Computed values

According to r²SCAN, a neutral Si vacancy in MnAlSi (I4mm) has a formation energy of a vacancy of the most electronegative species of 2.70 eV and a change in total supercell magnetisation on introducing a vacancy of 4 μ_B.